Simulation summary

When PdRh₃Ni₄As₂P₂ (space group Fmm2, no. 42) is calculated with PBEsol+DMFT, the largest persistent d-electron local moment in the paramagnet is 0.042 μ_B, the largest instantaneous d-shell magnetic moment is 1.211 μ_B and the quasiparticle mass enhancement is 1.165.
When ScPtCuAl (space group F-43m, no. 216) is calculated with HSE06 hybrid DFT, the volume is 15.5 A^3/atom.
When MgCd5ZnTe7 (space group R3m) (-1% uniaxial strain along [11-20]) is calculated with r2SCAN meta-GGA, the hole effective mass (harmonic mean over directions) is 0.280 mₑ, the elastic strain energy is 0.502 meV/atom and the axial stress under uniaxial loading (tensile positive) is -0.423 GPa.
When Cu₂HfSSe₂ (space group C2/m, no. 12) (uniaxially strained by -1.2% along [010]) is calculated with r2SCAN meta-GGA, the volume is 20.1 A^3/atom.